With DFT (r2SCAN), we obtain for SrMgSi [Pnma] (at 300 K) a frequency below which heat is carried (50%) of 52 cm-1 and a frequency below which heat is carried (90%) of 159 cm-1.
Calculations on rhombohedral Sr7Hf(BO3)6 [R-3] (at 300 K) with DFT (r2SCAN) yield a frequency below which heat is carried (50%) of 37 cm-1 and a frequency below which heat is carried (90%) of 160 cm-1.
With DFT (r2SCAN), we obtain for CaGe(BO3)2 [R-3] (at 300 K) a frequency below which heat is carried (50%) of 97 cm-1 and a frequency below which heat is carried (90%) of 217 cm-1.
With DFT (r2SCAN), we obtain for orthorhombic YCuHfS4 [Imma] (at 300 K) a frequency below which heat is carried (50%) of 34 cm-1 and a frequency below which heat is carried (90%) of 112 cm-1.
Calculations on NiAl2S4 [P4122] (at 300 K) with DFT (r2SCAN) yield a frequency below which heat is carried (50%) of 60 cm-1 and a frequency below which heat is carried (90%) of 117 cm-1.
Calculations on tetragonal Sr2FeO3Br [P4/nmm] (at 600 K) with r2SCAN+U+rVV10 yield a frequency below which heat is carried (50%) of 64 cm-1 and a frequency below which heat is carried (90%) of 332 cm-1.
Calculations on trigonal ordered Mg0.125Cd0.875O [P3m1] (at 300 K) with DFT (r2SCAN) yield a frequency below which heat is carried (50%) of 46 cm-1 and a frequency below which heat is carried (90%) of 94 cm-1.
With DFT (r2SCAN), we obtain for Mg2HfZrN4 [P2/m] (at 600 K) a frequency below which heat is carried (50%) of 86 cm-1 and a frequency below which heat is carried (90%) of 352 cm-1.
With DFT (r2SCAN), we obtain for orthorhombic Sr2BN2Cl [Pnma] (at 300 K) a frequency below which heat is carried (50%) of 52 cm-1 and a frequency below which heat is carried (90%) of 131 cm-1.
Calculations on double perovskite NaHoNiWO6 (at 300 K) with r2SCAN+U yield a frequency below which heat is carried (50%) of 49 cm-1 and a frequency below which heat is carried (90%) of 127 cm-1.
With DFT (r2SCAN), we obtain for La3NiAlS7 [P63] (at 300 K) a frequency below which heat is carried (50%) of 35 cm-1 and a frequency below which heat is carried (90%) of 83 cm-1.
Calculations on rhombohedral Sr2NCl [R-3m] (at 600 K) with DFT (r2SCAN) yield a frequency below which heat is carried (50%) of 74 cm-1 and a frequency below which heat is carried (90%) of 147 cm-1.
With DFT (r2SCAN), we obtain for rhombohedral Mg3InGaO6 [R3m] (at 300 K) a frequency below which heat is carried (50%) of 89 cm-1 and a frequency below which heat is carried (90%) of 265 cm-1.
With DFT (r2SCAN), we obtain for Hf7ZrO16 [P-1] (at 600 K) a frequency below which heat is carried (50%) of 67 cm-1 and a frequency below which heat is carried (90%) of 352 cm-1.
Calculations on FeSbO4 [Cmmm] (at 600 K) with r2SCAN+U yield a frequency below which heat is carried (50%) of 109 cm-1 and a frequency below which heat is carried (90%) of 297 cm-1.
Calculations on tetragonal LuBi2O4Br [P4/mmm] (at 600 K) with DFT (r2SCAN) yield a frequency below which heat is carried (50%) of 58 cm-1 and a frequency below which heat is carried (90%) of 324 cm-1.
With DFT (r2SCAN), we obtain for monoclinic LaPN2 [C2/c] (at 600 K) a frequency below which heat is carried (50%) of 54 cm-1 and a frequency below which heat is carried (90%) of 193 cm-1.
With DFT (r2SCAN), we obtain for o-Zr3N4 (at 600 K) a frequency below which heat is carried (50%) of 107 cm-1 and a frequency below which heat is carried (90%) of 296 cm-1.
Calculations on tetragonal SrHBr [P4/nmm] (at 300 K) with DFT (r2SCAN) yield a frequency below which heat is carried (50%) of 76 cm-1 and a frequency below which heat is carried (90%) of 113 cm-1.
Calculations on Ba4CaCu3O9 [Pm-3n] (at 300 K) with DFT (r2SCAN) yield a frequency below which heat is carried (50%) of 59 cm-1 and a frequency below which heat is carried (90%) of 282 cm-1.
Calculations on rhombohedral FeIn(BO3)2 [R-3] (at 600 K) with r2SCAN+U yield a frequency below which heat is carried (50%) of 86 cm-1 and a frequency below which heat is carried (90%) of 242 cm-1.
Calculations on orthorhombic Sr4MgSi2N6 [Fddd] (at 600 K) with DFT (r2SCAN) yield a frequency below which heat is carried (50%) of 108 cm-1 and a frequency below which heat is carried (90%) of 386 cm-1.
Calculations on trigonal CaMg2N2 [P-3m1] (at 600 K) with DFT (r2SCAN) yield a frequency below which heat is carried (50%) of 139 cm-1 and a frequency below which heat is carried (90%) of 376 cm-1.
With r2SCAN+rVV10, we obtain for rhombohedral CuGaTe2 [R3m] (at 300 K) a frequency below which heat is carried (50%) of 36 cm-1 and a frequency below which heat is carried (90%) of 71 cm-1.